1. Lu6PtGe2Si7 (Pm): r²SCAN formation energy -0.75 eV/atom
2. AlGeS3 (R-3): optB86b-vdW barrier to sliding 1.28 meV/Å²
3. Be24C9N4 (I4/m): r²SCAN net magnetic moment 0.00 μB/atom
4. NiRhAl2 (Fm-3m), (111) surface, no spin: r2SCAN+rVV10 work function 4.55 eV
5. BaAl2Se4 (Cccm): r2SCAN+rVV10 net magnetic moment 0.00 μB/atom
6. NaPd4Si4 (I422): r²SCAN volume 17.4 Å³/atom
7. CdZn3In4Ge4N12 (P1): r²SCAN density 6.54 g/cm³, cohesive energy 3.84 eV/atom
8. Ca2PdO3 (Immm): r²SCAN bulk modulus 125 GPa
9. SnTa2O6 (C2/c), (100) facet: r²SCAN surface energy 0.47 J/m2
10. ScSb3Se6 (P2_1/c), (001) facet, slab: large: the study of adsorption in HSE06 (starting from r2SCAN+rVV10's structures) adsorption energy of CO by HSE06 -0.46 eV
11. Ba8Hf6O19 (P4/nmm): r²SCAN net magnetic moment 0.00 μB/atom
12. Rb3Lu2Sc7Te12 (C2/m): PBEsol volume 29.2 Å³/atom
13. Ta2Co3Ge (P6_3/mmc): r²SCAN density 13.07 g/cm³, energy above competing phases 77 meV/atom, cohesive energy 5.89 eV/atom, states at Fermi level 0.89 per eV per atom
14. La2MgO2Se2 (P42/nmc): HSE06 computed least direct gap 3.54 eV
15. CrB-type SrGe (Cmcm): r²SCAN (remark: another defect is cheaper) energy of the cheapest swap of two unlike atoms 4.37 eV
16. Bi2SeS2 (R-3m): HSE06+D3 volume 28.0 Å³/atom